Simulation summary

* PtLa [Cmcm], axes a < c < b: PBEsol + Boltzmann transport with electron-phonon scattering (remark: the same calculation in r2SCAN missed its lab check) electrical resistivity due to phonon scattering at 295 K, current along a 16.4 μΩ·cm, phonon-limited electrical resistivity along b at 295 K 21.6 μΩ·cm, c-axis phonon-limited resistivity at 295 K 11.7 μΩ·cm, 295 K lattice-scattering resistivity ρ_ph (harmonic mean over the three principal axes) 15.6 μΩ·cm, electron mean free path at 295 K, ρλ/ρ_ph 7.06 nm
* gas-phase CO elimination from Rh(CO)3(NO)⁻ yielding Rh(CO)2(NO)⁻: ωB97M-V//ωB97X-D3(BJ) (remark: not checked against measurements; the double hybrid and the other functionals disagree) dissociation energy D_0 0.49 eV